DFT results

formula & space group & system & functional & remark & result \\
\hline
CrCo & R-3m, No. 166 & - & r²SCAN & - & mean density of states in a window of roughly ±0.2 eV centred on E$_F$ 1.192 states/eV per atom; average v$_F$ 3.573 10⁵ m/s; energy difference ΔE with respect to the P4/mmm phase 138.5 meV per atom \\
BaLaFeO$_4$ & I4mm, No. 107 & - & MS-PBEl & - & mean density of states in a window of roughly ±0.2 eV centred on E$_F$ 0.177 states/eV per atom; spin polarization around the Fermi energy -61.72 %; largest on-site spin moment 3.813 μ_B \\
Lu$_4$CuIn$_3$ & P4/mmm, No. 123 & - & r²SCAN & - & mean density of states in a window of roughly ±0.2 eV centred on E$_F$ 0.597 states/eV per atom \\
MgInSnSb & P4mm & +1.5% uniaxial strain along [001] & HSE & doubtful & mean density of states in a window of roughly ±0.2 eV centred on E$_F$ 0.400 states/eV per atom; average v$_F$ 9.589 10⁵ m/s \\